DFT results

## ordered GaAs$_{0.75}$P$_{0.25}$ in P-43m
r²SCAN results
total magnetic moment per atom: 0.00 μ_B/atom

## sodium indium tin phosphide NaInSn$_{2}$P$_{4}$ in I-4
r²SCAN results
total magnetic moment per atom: 0.00 μ_B/atom

## c-Zr3N4 in I-43d
r2SCAN+rVV10 results
total magnetic moment per atom: 0.00 μ_B/atom

## strontium silver aluminum antimonide SrAgAlSb$_{2}$ in P3m1
HSE06 results
total magnetic moment per atom: 0.00 μ_B/atom

## ordered Sn$_{0.5}$Si$_{0.5}$ in P6$_{3}$mc
HSE06 results
total magnetic moment per atom: 0.00 μ_B/atom

## cesium antimonide Cs$_{2}$Sb in Pnma
r2SCAN+rVV10 results
total magnetic moment per atom: 0.00 μ_B/atom

## Sc$_{3}$Nb$_{4}$C$_{3}$N$_{4}$ in R-3m
PBEsol results
total magnetic moment per atom: 0.00 μ_B/atom

## Y$_{4}$Cr$_{2}$NbSbO$_{14}$ in C2
r2SCAN+U results
remark: the magnetic order is undecided
total magnetic moment per atom: 0.27 μ_B/atom

## Rb$_{2}$TlBaBi$_{4}$O$_{12}$ in P4/mmm
r2SCAN+rVV10 results
total magnetic moment per atom: 0.00 μ_B/atom

## TeSe in P4/nmm
r2SCAN+rVV10 results
total magnetic moment per atom: 0.00 μ_B/atom

## GaPO$_{3}$ClF in P3
r2SCAN+rVV10 results
total magnetic moment per atom: 0.00 μ_B/atom

## Zn$_{2}$GeO$_{4}$ in I-42d
r²SCAN results
total magnetic moment per atom: 0.00 μ_B/atom

## BaSrMgIrO6 in F-43m
r²SCAN results
total magnetic moment per atom: 0.00 μ_B/atom

## Tl2Sn2S3 in C2/c
r2SCAN+rVV10 results
total magnetic moment per atom: 0.00 μ_B/atom

## Mg$_{6}$Ti$_{2}$TaO$_{5}$N$_{4}$ in P-3m1
r²SCAN results
total magnetic moment per atom: 0.00 μ_B/atom

## indium selenide In$_{3}$Se$_{4}$ in R-3m
optB86b-vdW results
total magnetic moment per atom: 0.00 μ_B/atom

## Li$_{2}$MgGa intermetallic in F-43m
r²SCAN results
total magnetic moment per atom: 0.00 μ_B/atom

## yttrium nickel zirconium oxide Y$_{4}$Ni$_{3}$ZrO$_{14}$ in Pmna
r2SCAN+U results
total magnetic moment per atom: 0.00 μ_B/atom

## NaPa3O8 in Pm-3m
HSE06 results
total magnetic moment per atom: 0.00 μ_B/atom

## Ge$_{3}$Ir$_{2}$Te$_{3}$ in R-3
r2SCAN+rVV10 results
total magnetic moment per atom: 0.00 μ_B/atom

## nickel indium selenide Ni$_{3}$In$_{2}$Se in P-6m2
r2SCAN+rVV10 results
remark: the magnetic order is undecided
total magnetic moment per atom: 0.03 μ_B/atom

## BiMg2AlTe2 in P3m1
r2SCAN+rVV10 results
total magnetic moment per atom: 0.00 μ_B/atom

## strontium tin nitride SrSnN$_{2}$ in R-3m
r2SCAN+rVV10 results
total magnetic moment per atom: 0.00 μ_B/atom

## Nb3ZnH in P42/mmc
r²SCAN results
remark: the magnetic order is undecided
total magnetic moment per atom: 0.06 μ_B/atom

## indium tin telluride In$_{2}$SnTe$_{3}$ in Immm
r2SCAN+rVV10 results
total magnetic moment per atom: 0.00 μ_B/atom

## cesium cadmium telluride Cs$_{6}$Cd$_{6}$Te$_{11}$ in Pmc2$_{1}$
r2SCAN+rVV10 results
total magnetic moment per atom: 0.00 μ_B/atom

## actinium arsenide AcAs in Fm-3m
r2SCANh results
total magnetic moment per atom: 0.00 μ_B/atom

## scandium osmium germanide Sc$_{4}$Os$_{7}$Ge$_{6}$ in Im-3m
r²SCAN results
total magnetic moment per atom: 0.07 μ_B/atom

## HgGa2O4 in Fd-3m
r²SCAN results
total magnetic moment per atom: 0.00 μ_B/atom

## Cd2ZnO3 in Cmc21
HSE06+D3 results
total magnetic moment per atom: 0.00 μ_B/atom

## Cr3TcB8 in Pm
PBEsol results
total magnetic moment per atom: 0.00 μ_B/atom

## magnesium zinc sulfide Mg$_{2}$ZnS$_{3}$ in Cc
r²SCAN results
total magnetic moment per atom: 0.00 μ_B/atom